According to r2SCAN, Ga3PtTa2 [#194] has an orbital-resolved DOS at EF for Ta 5d (eV⁻¹ per Ta atom) of 0.55, an orbital-resolved DOS at EF for Pt 5d (eV⁻¹ per Pt atom) of 0.21, an orbital-resolved DOS at EF for Ga 4s (eV⁻¹ per Ga atom) of 0.010 and an orbital-resolved DOS at EF for Ga 4p (eV⁻¹ per Ga atom) of 0.11.
At the r2SCAN level, Al4GeSr2Zn3 [#115] shows an orbital-resolved DOS at EF for Sr 4d (eV⁻¹ per Sr atom) of 0.33, an orbital-resolved DOS at EF for Zn 3d (eV⁻¹ per Zn atom) of 0.010, an orbital-resolved DOS at EF for Al 3p (eV⁻¹ per Al atom) of 0.33, an orbital-resolved DOS at EF for Ge 4s (eV⁻¹ per Ge atom) of 0.034 and an orbital-resolved DOS at EF for Ge 4p (eV⁻¹ per Ge atom) of 0.19.
At the r2SCAN level, Nb14RhW [#65] shows an orbital-resolved DOS at EF for Nb 4d (eV⁻¹ per Nb atom) of 0.87, an orbital-resolved DOS at EF for W 5d (eV⁻¹ per W atom) of 0.49 and an orbital-resolved DOS at EF for Rh 4d (eV⁻¹ per Rh atom) of 0.34.
At the r2SCAN level, Ca4Pd7Au6 [Im-3m] shows an orbital-resolved DOS at EF for Ca 3d (eV⁻¹ per Ca atom) of 0.15, an orbital-resolved DOS at EF for Pd 4d (eV⁻¹ per Pd atom) of 0.15 and an orbital-resolved DOS at EF for Au 5d (eV⁻¹ per Au atom) of 0.056.
According to r2SCAN, BCoNb [#189] has an orbital-resolved DOS at EF for Nb 4d (eV⁻¹ per Nb atom) of 0.44, an orbital-resolved DOS at EF for Co 3d (eV⁻¹ per Co atom) of 0.40 and an orbital-resolved DOS at EF for B 2p (eV⁻¹ per B atom) of 0.12.
According to r2SCAN+rVV10, La3Se5 [#193] has an orbital-resolved DOS at EF for La 5d (eV⁻¹ per La atom) of 0.012, an orbital-resolved DOS at EF for La 4f (eV⁻¹ per La atom) of 0.010 and an orbital-resolved DOS at EF for Se 4p (eV⁻¹ per Se atom) of 0.075.
According to r2SCAN, Al5InY6 [#71] has an orbital-resolved DOS at EF for Y 4d (eV⁻¹ per Y atom) of 0.44, an orbital-resolved DOS at EF for In 5s (eV⁻¹ per In atom) of 0.039, an orbital-resolved DOS at EF for In 5p (eV⁻¹ per In atom) of 0.13 and an orbital-resolved DOS at EF for Al 3p (eV⁻¹ per Al atom) of 0.15.
According to r2SCAN, Ba2MgAg6Al [R-3m] has an orbital-resolved DOS at EF for Ba 5d (eV⁻¹ per Ba atom) of 0.92, an orbital-resolved DOS at EF for Ag 4d (eV⁻¹ per Ag atom) of 0.040 and an orbital-resolved DOS at EF for Al 3p (eV⁻¹ per Al atom) of 0.51.
According to r2SCAN, Au2Ba3In [#123] has an orbital-resolved DOS at EF for Ba 5d (eV⁻¹ per Ba atom) of 0.77, an orbital-resolved DOS at EF for Au 5d (eV⁻¹ per Au atom) of 0.046, an orbital-resolved DOS at EF for In 5s (eV⁻¹ per In atom) of 0.054 and an orbital-resolved DOS at EF for In 5p (eV⁻¹ per In atom) of 1.09.
According to r2SCAN, GaPt2Sc2 [#71] has an orbital-resolved DOS at EF for Sc 3d (eV⁻¹ per Sc atom) of 0.68, an orbital-resolved DOS at EF for Pt 5d (eV⁻¹ per Pt atom) of 0.15, an orbital-resolved DOS at EF for Ga 4s (eV⁻¹ per Ga atom) of 0.029 and an orbital-resolved DOS at EF for Ga 4p (eV⁻¹ per Ga atom) of 0.51.
According to r2SCAN+rVV10, Hg3CdH4 [Immm] has an orbital-resolved DOS at EF for Hg 5d (eV⁻¹ per Hg atom) of 0.004, an orbital-resolved DOS at EF for Cd 4d (eV⁻¹ per Cd atom) of 0.003 and an orbital-resolved DOS at EF for H 1s (eV⁻¹ per H atom) of 0.001.
According to r2SCAN, ordered BaGa0.5Al3.5 [#115] has an orbital-resolved DOS at EF for Ba 5d (eV⁻¹ per Ba atom) of 0.20, an orbital-resolved DOS at EF for Ga 4s (eV⁻¹ per Ga atom) of 0.069, an orbital-resolved DOS at EF for Ga 4p (eV⁻¹ per Ga atom) of 0.15 and an orbital-resolved DOS at EF for Al 3p (eV⁻¹ per Al atom) of 0.17.